Computed values

| formula | system | theory | remark | result |
|---|---|---|---|---|
| an O vacancy with added NH near the interface of amorphous SiO2 on amorphous InGaZnO4 | 3.3 Å into the amorphous InGaZnO4 from interface 1 | HSE06 hybrid DFT | one site in one model; the passivant doesn't stay bonded at the defect; this method missed its lab check | isotropic hyperfine coupling constant A$_{iso}$ of the 14N nucleus with the most spin density, charge state +3 38.3 MHz |
| an O vacancy with added NH near the interface of amorphous HfO2 on amorphous InGa3Zn2O8 | 0.7 Å into the amorphous InGa3Zn2O8 from interface 1 | HSE06 hybrid DFT | one site in one model; the passivant doesn't stay bonded at the defect; this method missed its lab check | isotropic hyperfine coupling constant A$_{iso}$ of the 14N nucleus with the most spin density, charge state +4 20.9 MHz |
| O vacancy with 2 of its neighboring O swapped for 2 N, near the a-Al$_{2}$O$_{3}$/a-InGaZnO$_{4}$ interface | 1.2 Å into the amorphous Al2O3 from interface 1 | HSE06 hybrid DFT | one site in one model; the defect moves or rebonds away from this site; this method missed its lab check | isotropic hyperfine coupling constant A$_{iso}$ of the 14N nucleus with the most spin density, charge state +3 35.6 MHz |
| oxygen-vacancy–nitrogen complex near the interface of an amorphous Al$_{2}$O$_{3}$ film on amorphous InGa$_{3}$Zn$_{2}$O$_{8}$ | 1.2 Å into the amorphous Al2O3 from interface 1 | HSE06 hybrid DFT | one site in one model; this method missed its lab check | isotropic hyperfine coupling constant A$_{iso}$ of the 14N nucleus with the most spin density, charge state 0 25.5 MHz |